Calculated properties

Compound & System & Method & Remark & Total energy relative to the perovskite end members (0.75 BaTiO3 + 0.25 BaZrO3) [meV per formula unit] \\
\hline
8-formula-unit BaTiO3 perovskite supercell with 2 Zr substituted for Ti & one quasi-random structure, cell and atomic positions fully optimized & HSE06 on r2SCAN+rVV10 geometries & not checked against measurements & 7.2 \\